Computed values

- Li2Ga2Se3Te in C2, +2% biaxial strain in the (010) plane: DD-r2SCANH+SOC calculated band gap Eg 3.21 eV
- Li2OsCl6 in R-3: r2SCAN+D3(BJ)+SOC largest on-site spin moment 1.409 Bohr magnetons, magnitude of the largest atomic orbital magnetic moment 0.462 Bohr magnetons
- Sr2CuO3 in Immm: PBEsol lowest optical phonon frequency at Γ (imaginary shown as negative) 119.4 cm^-1
- NaAuBaTeSe in P2, -1.6% uniaxial strain along [010]: MACE-MPA-0 (machine-learned potential) ΔE vs. the undeformed cell 0.527 meV/atom, σ_uniaxial (tensile > 0) -0.314 GPa
- KAg2PTe4 in I-42m: PET-OMat-S+D3(BJ) (machine-learned potential) (remark: doubtful: it relaxed to a cell whose proportions differ from the given one's by over 8%; without LO-TO splitting) ω_max(Γ) 325 cm^-1
- L11 PdPt in R-3m: PBEsol electrical resistivity at 300 K 8.4 μΩ cm
- Pb4CGe3 in P-4m2, -3% biaxial strain in the (001) plane: HSEsol calculated band gap Eg 0.00 eV
- Ca4N2ClI in R-3m: r2SCANh+SOC calculated Eg (direct) 3.468 eV
- K2NiF4-type Ca2SiO4 in I4/mmm, +2.4% uniaxial strain along [110], other dimensions held: PBEsol (remark: without LO-TO splitting) ω_max(Γ) 703 cm^-1
- ZrNi6Si4 in P-6m2: PET-OMat-S (machine-learned potential) V/N 12.3 Å³ per atom
- YSbO4 in P21/c: MACE-MPA-0 (machine-learned potential) lowest optical phonon frequency at Γ (imaginary shown as negative) 81.65 cm^-1
- Rb2CaCl2I2 in I4/mmm, +2% biaxial strain in the (001) plane, other dimensions held: PBEsol lowest optical phonon frequency at Γ (imaginary shown as negative) 29.71 cm^-1, ε∞ (isotropic average) 2.963, directionally averaged long-wavelength refractive index 1.721, Δn (ne − no) 0.043
- Rb2MgGeTe4 in I-42m, -1.6% biaxial strain in the (100) plane: r2SCAN ΔE vs. the undeformed cell 2.550 meV/atom, mean in-plane stress (negative in compression) -0.727 GPa
- In2Ga2As3P in C2: PBEsol energy relative to the composition-weighted average of InGaP2 and InGaAs2 in their I-42d forms 2.992 meV/atom
- WGe2 in I4/mmm, +2% biaxial strain in the (001) plane: HSE06 lowest optical phonon frequency at Γ (imaginary shown as negative) 147.3 cm^-1
- Fe6ZnGe in P4/mmm, -0.8% biaxial strain in the (001) plane: AM05 density of electronic states g(E) within roughly 0.2 eV on either side of the Fermi level 0.515 states/eV per atom, DOS spin polarization near EF -37.25 %, largest on-site spin moment 2.435 Bohr magnetons
- TaRuCu4 in F-43m: LDA (remark: doubtful: it includes the strain energy of another functional's geometry) heat of formation -0.01 eV per atom
- CoGe2 in Fm-3m: PET-OMAD-S (machine-learned potential) Voigt-Reuss-Hill Poisson ratio ν_VRH 0.336, longitudinal wave velocity of the polycrystalline aggregate 4.856 km/s, isotropic aggregate VS 2.413 km/s, Debye temperature from elastic constants 331.1 K
- Ga2Te5 in I4/m: r2SCAN static dielectric constant κ 21.6
- Rb2K2SeS in Pmn21: r2SCAN+D3(BJ)-ATM V/N 33.5 Å³ per atom
- HfCoPt2 in P4/mmm: HISS density of electronic states g(E) within roughly 0.4 eV on either side of the Fermi level 0.216 states/eV per atom, DOS spin polarization near EF 0.11 %, largest on-site spin moment 1.819 Bohr magnetons
- Fe3Pt3Sb2As in P-6: PET-OMat-S (machine-learned potential) heat of formation 0.06 eV per atom
- Zr3N2 in R-3m, +1.2% uniaxial strain along [1-100]: PBEsol density of electronic states g(E) within roughly 0.2 eV on either side of the Fermi level 0.544 states/eV per atom, ΔE vs. the undeformed cell 1.482 meV/atom, σ_uniaxial (tensile > 0) 3.215 GPa
- Cs2KRbTe2 in P-4m2: HSE06 (remark: doubtful: it includes the strain energy of another functional's geometry) energy relative to the composition-weighted average of CsRbTe and CsKTe in their F-43m forms 0.508 meV/atom
- Cs3FBr2 in P-3m1: r2SCAN (remark: without LO-TO splitting) ω_max(Γ) 158 cm^-1
- Cs2LiInI4 in P2/m: HSE06 calculated band gap Eg 3.26 eV
- SrIrCuZn in R3m, -1.5% uniaxial strain along [1-100]: PET-MAD-S 1.6 (machine-learned potential) lowest optical phonon frequency at Γ (imaginary shown as negative) 64.92 cm^-1
- TiRuZnSn in I-4m2: PBEsol lowest optical phonon frequency at Γ (imaginary shown as negative) 128.4 cm^-1
- BaSrScAsO6 in F-43m: MS-B86bl heat of formation -2.51 eV per atom
- CaPbSO6 in P312: PBEsol (remark: without LO-TO splitting) ω_max(Γ) 695 cm^-1
- Y2CuZnSb2O2 in P-4m2: PBEsol (remark: without LO-TO splitting) ω_max(Γ) 502 cm^-1
- Ga3B2P5 in Imm2: r2SCAN V/N 16.4 Å³ per atom